Relaxed structures from a DFT study of a recoiling Ga atom in InGaAs2; CuAu-ordered zinc blende structure, bonded to 4 As, 144-atom cell at 0 K, 5° from pointing at a bonded neighbour, on a line that passes 0.2 Å from the As atom 2.5 Å ahead

They can include metastable forms, forms that only their symmetry keeps from distorting, and reference structures, such as a clean host or a free molecule. Many lattices were held, and may come from another functional. Learned potentials proposed many of the starting structures, and made any amorphous part.

A supercell after a recoil (72 As, 36 Ga and 36 In atoms), relaxed in r2SCAN:
144
Lattice="12.4592 0 11.8422 0 12.4592 11.8422 -12.4592 0 11.8422" pbc="T T T"
As -2.072 0.075 4.388
As 2.086 0.078 4.386
In -4.145 0.067 5.983
In 0.011 0.074 5.981
In 4.172 0.103 5.98
In -0.029 4.22 5.982
As -4.148 2.148 7.575
As -0.002 2.15 7.584
As 4.146 2.188 7.564
As -0.002 6.295 7.584
Ga -6.223 2.135 8.935
Ga -2.077 2.147 8.947
Ga 2.089 2.145 8.931
Ga 6.235 2.158 8.908
Ga -2.079 6.296 8.939
Ga 2.064 6.312 8.97
As -10.387 0.056 10.282
As -6.226 0.063 10.299
As -2.066 0.056 10.283
As 2.071 0.069 10.301
As 6.233 0.081 10.287
As 10.395 0.067 10.298
As -6.221 4.219 10.293
As -2.082 4.232 10.318
As 2.077 4.221 10.306
As 6.234 4.222 10.303
As -2.071 8.375 10.301
As 2.066 8.39 10.32
In -8.319 0.05 11.878
In -12.452 0.067 11.898
In -4.135 0.052 11.879
In -0.002 0.068 11.9
In 4.156 0.083 11.879
In 8.311 0.085 11.877
In -8.273 4.173 11.911
In -4.167 4.176 11.913
In 0.007 4.217 11.9
In 4.158 4.223 11.898
In -0.005 8.386 11.915
As -8.317 2.102 13.483
As -4.133 2.104 13.484
As 0.008 2.143 13.497
As 4.158 2.143 13.493
As 8.307 2.145 13.491
As -4.16 6.33 13.484
As -0.014 6.298 13.494
As 4.153 6.3 13.493
As 0.003 10.459 13.509
Ga -6.224 2.19 14.843
Ga -10.388 2.15 14.854
Ga 2.085 2.143 14.855
Ga 6.233 2.139 14.854
Ga 10.379 2.146 14.853
Ga -2.066 2.155 14.861
As -6.225 6.255 14.916
Ga -2.051 6.278 14.921
Ga 2.079 6.296 14.859
Ga 6.233 6.295 14.858
Ga -2.067 10.463 14.869
Ga 2.084 10.461 14.868
As -6.228 0.083 16.202
As -2.078 0.08 16.23
As 2.077 0.074 16.232
As 6.235 0.061 16.229
As -10.413 4.208 16.25
As 2.097 4.22 16.217
As 6.231 4.214 16.218
As 10.369 4.223 16.216
As -6.226 8.391 16.218
As -2.068 8.38 16.23
As 2.081 8.375 16.22
As 6.233 8.368 16.22
Ga -6.225 4.138 16.265
As -2.049 4.211 16.257
In -4.168 0.105 17.817
In -0.006 0.075 17.828
In 4.154 0.067 17.822
In 0.032 4.221 17.822
In 4.162 4.222 17.819
In 8.302 4.223 17.814
In -8.268 4.277 17.776
In -4.193 4.278 17.791
In 0.016 8.369 17.828
In 4.159 8.383 17.816
In 8.305 8.384 17.818
In -8.332 8.327 17.859
In -4.117 8.325 17.855
As 4.159 2.146 19.419
As -4.135 2.184 19.41
As 0.013 2.152 19.428
As 0.014 6.295 19.428
As 4.16 6.302 19.413
As 8.311 6.301 19.412
As -8.297 10.444 19.408
As -4.159 10.442 19.407
As 0.013 10.449 19.412
As 4.155 10.466 19.405
As 8.309 10.469 19.404
As -8.327 6.282 19.468
As -4.119 6.287 19.475
Ga -2.077 2.146 20.777
Ga 2.088 2.149 20.79
Ga -6.225 6.308 20.797
Ga -2.049 6.315 20.816
Ga 2.09 6.297 20.781
Ga 6.236 6.293 20.766
Ga -10.391 10.443 20.768
Ga -6.227 10.446 20.784
Ga -2.065 10.44 20.768
Ga 2.088 10.456 20.78
Ga 6.232 10.471 20.76
Ga 10.377 10.455 20.776
As 2.081 8.375 22.145
As 6.234 8.384 22.114
As -2.066 4.222 22.151
As 2.096 4.234 22.163
As -6.229 8.384 22.159
As -2.056 8.391 22.166
In -4.15 4.227 23.739
In 0.006 4.221 23.744
In -8.31 8.386 23.75
In -4.146 8.383 23.747
In 4.173 8.422 23.712
In 8.297 8.421 23.71
In 0.017 8.39 23.759
As -0.003 2.142 25.336
As -4.146 6.301 25.337
As 0.023 6.301 25.337
As 4.171 6.326 25.327
As -8.302 10.456 25.347
As -4.15 10.455 25.345
As 4.149 10.469 25.334
As 8.321 10.47 25.332
As 0.006 10.461 25.353
Ga -2.069 6.3 26.701
Ga -6.224 10.46 26.717
Ga -2.077 10.463 26.71
Ga 2.078 10.461 26.714
Ga 6.236 10.48 26.658
Ga 2.064 6.278 26.763
As -2.076 8.376 28.062
As 2.08 8.378 28.074
In -0.009 8.367 29.666
As -0.007 10.447 31.253

A supercell after a recoil (72 As, 36 Ga and 36 In atoms), relaxed in r2SCAN:
144
Lattice="12.4592 0 11.8422 0 12.4592 11.8422 -12.4592 0 11.8422" pbc="T T T"
As -2.065 0.078 4.397
As 2.064 0.05 4.383
In -4.141 0.118 5.991
In 0.013 0.054 6.006
In 4.163 0.094 5.958
In -0.049 4.187 5.996
As 4.147 2.227 7.476
As -0.02 2.131 7.605
As -4.162 2.179 7.602
As -0.013 6.283 7.572
Ga 2.102 2.157 8.898
Ga 6.191 2.184 8.866
Ga -2.085 6.311 8.934
Ga 2.063 6.291 8.938
Ga -6.242 2.157 8.963
Ga -2.086 2.161 8.972
As -10.422 0.024 10.226
As 10.355 0.107 10.234
As -6.244 0.064 10.3
As -2.053 0.085 10.33
As 2.105 0.072 10.289
As 6.229 0.1 10.261
As -6.278 4.226 10.348
As 2.08 4.209 10.291
As 6.22 4.222 10.286
As -2.104 4.255 10.328
As -2.08 8.392 10.293
As 2.082 8.377 10.278
In 4.173 0.023 11.89
In -4.152 0.052 11.884
In 0.036 0.069 11.902
In 8.302 0.101 11.858
In -4.189 4.207 11.938
In 0.006 4.214 11.884
In 4.153 4.189 11.894
In 8.287 4.224 11.89
In 0.015 8.409 11.871
In 4.152 8.357 11.89
As -8.422 2.024 13.39
As 0.143 6.316 13.444
As -4.162 2.114 13.479
As 0.015 2.146 13.493
As 4.157 2.107 13.491
As 8.295 2.148 13.489
As -3.935 6.344 13.517
As 4.192 6.275 13.48
As 0.003 10.474 13.474
Ga -6.329 2.303 14.721
Ga -10.428 2.119 14.847
Ga -2.076 2.101 14.822
Ga -1.86 6.333 14.829
Ga 2.086 2.131 14.861
Ga 6.226 2.146 14.857
Ga 10.366 2.146 14.856
Ga 2.155 6.3 14.86
Ga 6.238 6.313 14.858
Ga 2.075 10.45 14.852
Ga -2.042 10.47 14.869
Ga -6.918 4.631 15.359
As -5.17 6.225 15.639
As -6.271 0.187 16.138
As -1.988 4.215 16.148
As -2.097 0.05 16.209
As 2.081 0.049 16.219
As 6.243 0.065 16.229
As 2.102 4.219 16.214
As 6.226 4.228 16.22
As 10.348 4.216 16.224
As -2.026 8.395 16.23
As 2.103 8.373 16.22
As 6.234 8.405 16.209
As -10.448 4.153 16.27
As -6.114 8.429 16.283
In -8.162 4.315 17.66
In -0.017 0.04 17.79
In -4.216 0.117 17.76
In 4.159 0.063 17.813
In 0.04 4.22 17.827
In 4.163 4.223 17.83
In 8.29 4.241 17.831
In -3.975 4.484 17.799
In -8.311 8.296 17.795
In 0.039 8.392 17.828
In 4.175 8.382 17.823
In 8.302 8.4 17.815
In -4.055 8.52 17.903
As -4.221 2.263 19.279
As -0.027 2.123 19.376
As 4.152 2.139 19.416
As -8.328 6.266 19.43
As 0.001 6.309 19.415
As 4.158 6.304 19.424
As 8.294 6.323 19.421
As -8.289 10.418 19.365
As 4.166 10.464 19.412
As 8.276 10.494 19.393
As -4.144 6.429 19.495
As 0.048 10.438 19.458
As -4.108 10.555 19.491
Ga 2.048 2.115 20.737
Ga -2.13 2.189 20.696
Ga -10.393 10.418 20.713
Ga 10.361 10.466 20.747
Ga -6.27 6.318 20.799
Ga -2.05 6.325 20.82
Ga 2.075 6.3 20.782
Ga 6.229 6.286 20.803
Ga 2.129 10.419 20.83
Ga -6.235 10.462 20.773
Ga -2.024 10.48 20.819
Ga 6.218 10.451 20.795
As -2.106 4.221 22.122
As 2.008 4.191 22.075
As -6.227 8.393 22.147
As 2.153 8.325 22.222
As -2.051 8.401 22.173
As 6.211 8.352 22.186
In -0.026 0.081 23.69
In 4.022 4.149 23.708
In -0.031 4.203 23.717
In -4.15 8.383 23.743
In 8.307 8.433 23.74
In -8.368 12.434 23.669
In 0.031 8.369 23.758
In 4.219 8.181 23.909
As -0.036 2.133 25.318
As -4.171 6.298 25.326
As -0.074 6.275 25.32
As -8.316 10.421 25.33
As 4.176 10.389 25.346
As -4.16 10.453 25.338
As 0.021 10.451 25.345
As 8.349 10.498 25.325
As 4.105 6.026 25.505
Ga 1.97 6.167 26.681
Ga -2.118 6.286 26.698
Ga -2.077 10.437 26.686
Ga 2.093 10.413 26.717
Ga -6.242 10.51 26.699
Ga 6.275 10.476 26.659
As 2.081 8.298 28.024
As -2.082 8.364 28.054
In 0.012 8.339 29.631
As -0.021 10.419 31.22

A supercell after a recoil (72 As, 36 Ga and 36 In atoms), relaxed in r2SCAN:
144
Lattice="12.4592 0 11.8422 0 12.4592 11.8422 -12.4592 0 11.8422" pbc="T T T"
As -1.936 0.121 4.266
As 2.144 0.074 4.35
In -3.984 0.2 5.828
In 0.103 4.235 5.946
In 0.072 0.09 5.952
In 4.211 0.124 5.974
As 4.26 2.362 7.33
As -4.094 2.193 7.562
As 0.049 2.168 7.55
As -0.032 6.288 7.577
Ga 6.209 2.088 8.842
Ga 2.2 2.213 8.802
Ga -2.028 2.192 8.933
Ga 2.048 6.257 8.911
Ga -6.16 2.385 8.975
Ga -2.1 6.293 8.971
As 2.163 0.131 10.221
As -10.36 0.065 10.345
As -1.974 0.104 10.295
As 6.23 0.074 10.291
As 10.365 0.067 10.311
As 6.212 4.109 10.276
As 2.082 4.208 10.288
As 1.981 8.305 10.336
As -6.041 0.379 10.417
As -2.082 4.232 10.354
As -6.209 4.383 10.368
As -2.168 8.324 10.399
In -8.242 0.089 11.942
In 0.112 0.106 11.866
In 4.171 0.08 11.9
In 8.297 0.079 11.907
In 12.453 0.076 11.914
In 0.021 4.214 11.919
In 4.152 4.191 11.89
In 8.285 4.201 11.871
In -3.965 0.09 11.983
In -8.279 4.218 11.98
In -4.148 4.28 11.996
In -4.249 8.294 12.038
In -0.072 8.313 11.964
In 4.023 8.275 11.971
As 0.077 2.135 13.512
As 4.174 2.138 13.523
As -4.059 2.163 13.54
As 8.329 2.154 13.511
As -0.004 10.435 13.492
As -8.078 2.171 13.625
As 4.088 6.218 13.555
As -0.079 6.255 13.57
As -4.36 6.247 13.735
Ga -10.274 2.156 14.822
Ga 10.463 2.207 14.795
Ga 2.08 10.448 14.85
Ga 2.114 2.115 14.909
Ga -1.989 2.165 14.869
Ga 6.248 2.158 14.884
Ga -2.18 6.272 14.932
Ga 2.014 6.25 14.916
Ga 6.209 6.268 14.857
Ga -2.08 10.437 14.861
Ga -5.941 2.149 15.181
Ga -6.503 6.269 15.243
As -2.056 0.061 16.217
As -10.254 4.228 16.187
As 6.239 4.221 16.25
As 10.449 4.252 16.2
As 6.222 8.331 16.214
As 2.061 8.368 16.216
As 2.125 0.038 16.283
As 6.254 0.098 16.27
As -2.201 4.188 16.276
As 2.02 4.184 16.282
As -2.139 8.387 16.277
As -6.295 8.514 16.31
In -4.665 3.818 17.295
In -7.833 4.537 17.317
In 0.005 0.05 17.834
In 4.137 4.215 17.838
In 8.364 4.259 17.801
In -8.451 8.267 17.758
In -0.016 8.361 17.817
In 4.142 8.39 17.809
In 8.302 8.366 17.806
In -4.113 0.003 17.861
In 4.215 0.034 17.943
In -0.093 4.192 17.859
In -4.23 8.318 17.913
As -4.27 6.033 19.195
As -4.173 2.15 19.349
As -8.847 10.302 19.331
As -3.758 10.576 19.293
As 0.008 2.116 19.446
As -8.349 6.206 19.355
As -0.019 6.285 19.42
As 4.147 6.316 19.412
As 8.302 6.311 19.424
As 8.26 10.4 19.449
As 0.122 10.46 19.387
As 4.189 10.478 19.394
As 4.193 2.162 19.48
As -5.786 11.665 20.119
Ga -2.187 6.211 20.643
Ga -2.108 2.128 20.742
Ga -6.262 6.097 20.667
Ga 2.09 2.147 20.811
Ga 2.079 6.3 20.786
Ga 6.218 6.383 20.784
Ga -7.007 9.778 20.763
Ga -1.862 10.471 20.824
Ga 2.158 10.468 20.769
Ga 6.21 10.46 20.804
Ga -10.696 10.406 20.894
Ga 10.253 10.407 20.864
As -2.109 8.324 22.043
As -2.107 4.2 22.101
As 2.07 8.388 22.136
As 2.122 4.228 22.165
As -6.342 8.042 22.224
As 6.21 8.408 22.181
In -0.01 4.224 23.669
In -4.148 8.387 23.676
In -0.041 8.365 23.686
In 4.128 8.382 23.763
As 0.082 2.183 25.3
As -4.195 6.3 25.292
As -0.071 6.288 25.269
As -8.29 10.417 25.314
As -4.136 10.423 25.316
As 0.013 10.46 25.282
As 4.144 10.468 25.349
As 4.111 6.323 25.38
As 8.288 10.459 25.36
Ga 1.986 6.258 26.624
Ga -2.115 6.309 26.661
Ga -6.216 10.38 26.681
Ga -2.046 10.455 26.681
Ga 2.063 10.453 26.701
Ga 6.215 10.52 26.719
As 1.97 8.33 27.992
As -2.09 8.378 28.039
As -6.166 12.393 28.081
In -0.04 8.37 29.675
As -0.199 10.436 31.295

A supercell after a recoil (72 As, 36 Ga and 36 In atoms), relaxed in r2SCAN:
144
Lattice="12.4592 0 11.8422 0 12.4592 11.8422 -12.4592 0 11.8422" pbc="T T T"
As 2.105 0.045 4.339
As -1.932 0.111 4.26
In -3.977 0.264 5.821
In 0.111 4.182 5.928
In 0.061 0.054 5.975
As 4.179 2.118 7.476
As 0.007 6.246 7.544
As 0.017 2.133 7.565
As -4.109 2.23 7.573
Ga 6.245 2.079 8.827
Ga 2.153 6.154 8.79
Ga 2.121 2.119 8.881
Ga -2.073 6.294 8.941
Ga -2.047 2.191 8.953
Ga -6.191 2.388 8.965
As -10.404 -0.001 10.231
As 10.329 0.122 10.207
As 2.038 8.231 10.229
As 2.125 0.065 10.298
As 6.246 0.067 10.276
As 6.222 4.096 10.265
As -2.082 4.237 10.35
As 2.088 4.169 10.275
As -2.099 8.376 10.292
As -2.03 0.157 10.396
As -6.053 0.39 10.416
As -6.205 4.384 10.36
In 0.077 0.113 11.939
In 4.189 0.058 11.902
In 8.316 0.082 11.877
In 0.027 4.213 11.906
In 4.159 4.159 11.877
In -0.012 8.313 11.868
In -4.151 8.379 11.924
In -8.275 4.244 11.974
In -4.149 4.236 11.992
In 4.012 8.253 11.95
In -4.049 0.19 12.104
As -8.322 2.062 13.427
As 0.003 10.43 13.419
As 4.144 2.119 13.522
As 8.297 2.151 13.487
As 4.133 6.199 13.532
As 0.024 6.285 13.514
As -0.011 2.168 13.551
As -4.107 6.333 13.558
As -4.314 2.254 13.721
As -8.101 6.219 13.707
Ga -10.41 2.109 14.769
Ga 10.418 2.185 14.774
Ga 6.243 6.257 14.844
Ga -2.048 10.439 14.83
Ga 2.065 10.442 14.816
Ga 2.072 2.119 14.91
Ga 6.226 2.147 14.873
Ga -2.125 2.203 14.902
Ga -2.031 6.312 14.885
Ga 2.073 6.255 14.897
Ga -6.514 2.13 15.154
Ga -5.942 6.261 15.252
As -2.088 0.08 16.21
As -10.246 4.141 16.176
As 6.25 4.212 16.237
As 10.453 4.226 16.189
As 6.226 8.317 16.203
As 2.071 8.37 16.203
As 2.135 0.04 16.281
As 6.268 0.089 16.262
As 2.038 4.197 16.273
As -2.175 4.268 16.271
As -2.088 8.409 16.268
As -6.201 8.503 16.307
In -7.787 3.742 17.22
In -4.602 4.595 17.373
In -8.373 8.075 17.707
In -4.18 0.141 17.803
In -0.002 0.066 17.802
In 4.152 4.186 17.829
In 8.37 4.283 17.792
In 4.147 8.328 17.799
In 0.013 8.385 17.835
In 8.309 8.412 17.79
In 4.148 12.423 17.844
In -0.069 4.23 17.85
In -4.156 8.488 17.939
As -8.251 5.906 19.147
As -4.256 2.378 19.171
As -8.794 10.168 19.248
As -3.706 10.696 19.339
As -0.015 2.139 19.414
As -4.181 6.316 19.395
As 0.024 6.311 19.436
As 4.169 6.275 19.418
As 8.324 6.346 19.403
As 4.166 10.369 19.437
As 8.241 10.492 19.382
As 4.183 2.121 19.455
As 0.125 10.452 19.457
As -5.794 11.669 20.134
Ga -2.186 2.212 20.632
Ga -6.301 6.083 20.658
Ga -2.085 6.301 20.739
Ga -6.982 9.743 20.745
Ga 2.079 2.137 20.779
Ga 2.107 6.29 20.802
Ga 6.249 6.382 20.777
Ga -10.667 10.336 20.788
Ga 2.162 10.402 20.848
Ga 6.219 10.451 20.793
Ga 10.262 10.457 20.764
Ga -1.853 10.525 20.916
As -2.104 4.226 22.088
As -2.051 8.381 22.135
As 2.127 4.213 22.158
As -6.349 8.019 22.225
As 2.142 8.324 22.229
As 6.234 8.403 22.175
In -0.04 0.06 23.656
In -4.168 4.212 23.704
In -0.008 4.216 23.657
In -4.152 8.393 23.684
In -8.306 12.441 23.651
In 0.02 8.358 23.763
In 4.229 8.278 23.87
As -0.006 2.14 25.238
As 0.023 6.25 25.301
As -4.154 6.3 25.291
As -8.308 10.392 25.285
As -4.154 10.437 25.324
As 0.025 10.46 25.336
As 8.324 10.474 25.334
As 4.179 10.441 25.356
Ga 2.123 6.205 26.646
Ga -2.062 6.289 26.657
Ga -6.241 10.367 26.672
Ga 2.097 10.443 26.72
Ga -2.06 10.454 26.692
Ga 6.256 10.509 26.709
As 2.027 8.293 27.978
As -2.079 8.364 28.027
As -6.259 12.381 28.067
In -0.009 8.326 29.634
In 4.234 12.426 29.78
As -0.182 10.42 31.21
